Computed values

r2SCAN run on AuGeY2 [Amm2] finished: volume = 24 Å³/atom
PBEsol run on BaO3P [R3m] finished: volume = 25 Å³/atom
PBEsol run on CoGaRe2 [F-43m] finished: volume = 13 Å³/atom
PBEsol run on Mg5N2Sb2Sr [I4/mmm] finished: volume = 18 Å³/atom